First-principles data

Crystal & Case & Theory & Remark & Result \\
\hline
Ge–Si bond cleavage in GeH₂(SiH₃)-SiH₃ (a cluster model of SiGe) by HF₂⁻ in aqueous solution & extra explicit H2O: 4, etchant: 1 mol/L, pathway: direct, no adduct & PBE0-D3(BJ)/SMD//B3LYP-D4 & this method missed its lab check; the change with temperature is unreliable; ωB97M-V's barriers for Ge and SiGe are far above those from measured etch rates & log10 of the pseudo-first-order Eyring rate constant per bond in s⁻¹ at 80 °C and 1 mol/L etchant -11.6 \\
the aqueous cleavage of the Si-N bond of SiF3-NHSiH3 (a cluster model of silicon nitride) by H3PO4 & no further explicit waters, etchant at 1 mol/L, associative path & DLPNO-CCSD(T)/CBS//B3LYP-D4 plus ωB97M-V/SMD solvation & this method missed its lab check; the change with temperature is unreliable; ωB97M-V's Si-N barriers are far below those from measured etch rates & log10 of the pseudo-first-order Eyring rate constant per bond in s⁻¹ at 80 °C and 1 mol/L etchant 5.7; log10 of the pseudo-first-order Eyring rate constant per bond in s⁻¹ at 160 °C and 1 mol/L etchant 5.4 \\
rupture of the Zr–N linkage of ZrF₃-NH₂, a molecular model of the oxidised zirconium nitride surface, by the F⁻ anion in aqueous medium & 3 additional explicit water molecules, 1 M etchant, pathway in which the metal first binds the incoming group & LC-ωPBE-D3(BJ)/SMD//B3LYP-D4 & this method missed its lab check; the change with temperature is unreliable; the metal has fewer neighbors than in many solids, so may react far more easily than its film; the metal may hold too few waters; ωB97M-V's barriers on metals are below measured ones & log10 of the pseudo-first-order Eyring rate constant per bond in s⁻¹ at 80 °C and 1 mol/L etchant 4.7 \\
aqueous F⁻ attack on cluster-modeled low-k organosilicate (Si(OH)₃-CH₃) with Si-C bond rupture & 1 extra explicit H2O, 1 M etchant, associative mechanism & PBE0-D3(BJ)/SMD//B3LYP-D4 & this method missed its lab check; the change with temperature is unreliable; B3LYP-D4 and ωB97M-V disagree, so the saddle may be misplaced; with so few waters the barrier may be far off & log10 of the pseudo-first-order Eyring rate constant per bond in s⁻¹ at 80 °C and 1 mol/L etchant -7.8 \\
V–O bond cleavage in VO(OH)₂-OVO(OH)₂ (a cluster model of V₂O₅) by HF₂⁻ in aqueous solution & 3 additional explicit water molecules, 1 M etchant, pathway in which the metal first binds the incoming group & ωB97M-V/C-PCM//B3LYP-D4 & this method missed its lab check; the change with temperature is unreliable; the metal has fewer neighbors than in many solids, so may react far more easily than its film; the metal may hold too few waters; ωB97M-V's barriers on metals are below measured ones; forms with a further bridge, which can be much lower, were left out & log10 of the pseudo-first-order Eyring rate constant per bond in s⁻¹ at 80 °C and 1 mol/L etchant 6.7 \\
Ge–Si bond cleavage in GeH(SiH₃)F-SiH₃ (a cluster model of SiGe) by OH⁻ in aqueous solution & with 3 extra explicit water molecules and 1 M etchant, via an associative route & r2SCAN-D4/SMD//B3LYP-D4 & this method missed its lab check; the change with temperature is unreliable; ωB97M-V's barriers for Ge and SiGe are far above those from measured etch rates & log10 of the pseudo-first-order Eyring rate constant per bond in s⁻¹ at 80 °C and 1 mol/L etchant -3.5 \\
oxidation of the Si–Si bond in the silicon cluster model Si(SiH₃)(OH)₂-SiH₃ by HO₂⁻ in aqueous solution & with 1 more explicit water and 1 M etchant, oxidation over multiple steps & r2SCAN-D4/SMD//B3LYP-D4 & this method missed its lab check; the change with temperature is unreliable; rough, as its top isn't a saddle; with so few waters the barrier may be far off & log10 of the pseudo-first-order Eyring rate constant per bond in s⁻¹ at 80 °C and 1 mol/L etchant 8.7 \\
the aqueous oxidation of the Si-Ge bond of Si(OH)F2-GeH3 (a cluster model of SiGe) by peracetic acid & 3 further explicit waters, etchant at 1 mol/L, multistep oxidation & PBE0-D3(BJ)/SMD//B3LYP-D4 & this method missed its lab check; the change with temperature is unreliable; ωB97M-V's barriers for Ge and SiGe are far above those from measured etch rates & log10 of the pseudo-first-order Eyring rate constant per bond in s⁻¹ at 80 °C and 1 mol/L etchant 4.0 \\